Calculated properties

Within r2SCAN ΔSCF, an O atom (neighbours Ga at 1.87 Å (which has 4 O), Ga at 1.88 Å (4 O), Zn at 1.99 Å (4 O); 3.12 Å from the defect) at interstitial H (charge -1; as H on metal; nearest metals Ga at 1.5 Å, Zn at 2.7 Å, Ga at 2.8 Å, Ga at 3.0 Å and In at 3.0 Å) in low-density amorphous InGaZnO4 (5.24 g/cm³) (remark: not checked against measurements; a learned potential made the glass; usually not the lowest form at this charge; without the cell's charged background, about 0.2 eV higher per unit of positive charge) is found to have a ΔBE(O 1s) relative to the O mean in the defect-free film of 0.21 eV.